Computed values

formula & symmetry & functional & result \\
\hline
Sc5Ga2Bi2 & Cmce & r²SCAN & mean Bader charge (Sc) 1.47 e; mean Bader charge (Ga) -2.00 e; mean Bader charge (Bi) -1.68 e \\
LiBaCl3 & Pm-3m & r²SCAN & mean Bader charge (Li) 0.90 e; mean Bader charge (Ba) 1.67 e; mean Bader charge (Cl) -0.86 e \\
RaAm(PO4)2 & C2/c & r²SCAN & mean Bader charge (Ra) 1.76 e; mean Bader charge (Am) 2.51 e; mean Bader charge (P) 3.87 e; mean Bader charge (O) -1.50 e \\
RhCuAg & P4/nmm & r²SCAN & mean Bader charge (Rh) -0.11 e; mean Bader charge (Cu) 0.15 e; mean Bader charge (Ag) -0.04 e \\
Pd8BBi2 & C2/m & r²SCAN & mean Bader charge (Pd) -0.19 e; mean Bader charge (B) 0.39 e; mean Bader charge (Bi) 0.58 e \\
SrTeO4 & P2/c & r²SCAN & mean Bader charge (Sr) 1.68 e; mean Bader charge (Te) 3.37 e; mean Bader charge (O) -1.26 e \\
Bi2ClF5 & Immm & r²SCAN & mean Bader charge (Bi) 2.25 e; mean Bader charge (Cl) -0.70 e; mean Bader charge (F) -0.76 e \\
HoIr & Pm-3m & r²SCAN & mean Bader charge (Ho) 1.58 e; mean Bader charge (Ir) -1.58 e \\
V4WFe5 & P4/mmm & r²SCAN & mean Bader charge (V) 0.81 e; mean Bader charge (W) 0.05 e; mean Bader charge (Fe) -0.66 e \\
Sr4BiTe3 & Pm-3m & r²SCAN+rVV10 & mean Bader charge (Sr) 1.45 e; mean Bader charge (Bi) -1.42 e; mean Bader charge (Te) -1.46 e \\
VMo11 & Immm & r²SCAN & mean Bader charge (V) 0.76 e; mean Bader charge (Mo) -0.07 e \\
La2Cu3ZnGa4 & P-4m2 & r²SCAN & mean Bader charge (La) 1.52 e; mean Bader charge (Cu) -0.55 e; mean Bader charge (Zn) -0.21 e; mean Bader charge (Ga) -0.30 e \\
tau-Nb2Co21B6 & - & r²SCAN & mean Bader charge (Nb) 1.32 e; mean Bader charge (Co) 0.01 e; mean Bader charge (B) -0.47 e \\
Co2Pd & Fd-3m & r²SCAN & mean Bader charge (Co) 0.17 e; mean Bader charge (Pd) -0.34 e \\
Fe2AlSi & Pm-3m & r²SCAN & mean Bader charge (Fe) -1.18 e; mean Bader charge (Al) 2.11 e; mean Bader charge (Si) 0.24 e \\
C10H10N2S6 & P-1 & r²SCAN+rVV10 & mean Bader charge (C) 0.04 e; mean Bader charge (H) 0.05 e; mean Bader charge (N) -1.28 e; mean Bader charge (S) 0.29 e \\
Y5SiS4 & I4/m & r²SCAN & mean Bader charge (Y) 1.75 e; mean Bader charge (Si) -2.21 e; mean Bader charge (S) -1.64 e \\
Ta2NiP & P21/m & r²SCAN & mean Bader charge (Ta) 1.18 e; mean Bader charge (Ni) -0.97 e; mean Bader charge (P) -1.40 e \\
CaAgZn2Al2 & P-3m1 & r²SCAN & mean Bader charge (Ca) 1.38 e; mean Bader charge (Ag) -0.75 e; mean Bader charge (Zn) -1.11 e; mean Bader charge (Al) 0.79 e \\
Ba8PdAu2 & C2/m & r²SCAN & mean Bader charge (Ba) 0.74 e; mean Bader charge (Pd) -2.05 e; mean Bader charge (Au) -1.94 e \\
C14H8Cl2N2O2 & P21/c & r²SCAN+rVV10 & mean Bader charge (C) 0.21 e; mean Bader charge (H) 0.10 e; mean Bader charge (O) -1.18 e; mean Bader charge (N) -0.48 e; mean Bader charge (Cl) -0.25 e \\
GdCBr & C2/m & r²SCAN+rVV10 & mean Bader charge (Gd) 1.80 e; mean Bader charge (C) -1.09 e; mean Bader charge (Br) -0.71 e \\
Ba2Mg2Ag & C2/c & r²SCAN & mean Bader charge (Ba) 0.97 e; mean Bader charge (Mg) 0.19 e; mean Bader charge (Ag) -2.31 e \\
CsPbInSe3 & Cmcm & r²SCAN+rVV10 & mean Bader charge (Cs) 0.81 e; mean Bader charge (Pb) 0.95 e; mean Bader charge (In) 1.05 e; mean Bader charge (Se) -0.94 e \\
KAuI2Br & I4/mmm & r²SCAN+rVV10 & mean Bader charge (K) 0.90 e; mean Bader charge (Au) 0.16 e; mean Bader charge (I) -0.29 e; mean Bader charge (Br) -0.47 e \\
Ba3NSe & C2/c & r²SCAN+rVV10 & mean Bader charge (Ba) 1.18 e; mean Bader charge (N) -1.84 e; mean Bader charge (Se) -1.46 e \\
GaSeBr & Pmn21 & r²SCAN+rVV10 & mean Bader charge (Ga) 1.15 e; mean Bader charge (Se) -0.66 e; mean Bader charge (Br) -0.49 e \\
MnGa2TeS3 & P1 & r²SCAN & mean Bader charge (Mn) 1.18 e; mean Bader charge (Ga) 1.16 e; mean Bader charge (Te) -0.54 e; mean Bader charge (S) -0.98 e \\
La4Cu3In & Pmm2 & r²SCAN & mean Bader charge (La) 1.11 e; mean Bader charge (Cu) -1.10 e; mean Bader charge (In) -1.13 e \\
Ge2VO6 & C2/c & r²SCAN+U & mean Bader charge (Ge) 2.54 e; mean Bader charge (V) 2.26 e; mean Bader charge (O) -1.22 e \\
TiWCo6 & Cmmm & r²SCAN & mean Bader charge (Ti) 1.40 e; mean Bader charge (W) 0.72 e; mean Bader charge (Co) -0.35 e \\
YMn3Ge2 & C2/m & r²SCAN & mean Bader charge (Y) 1.68 e; mean Bader charge (Mn) 0.28 e; mean Bader charge (Ge) -1.27 e \\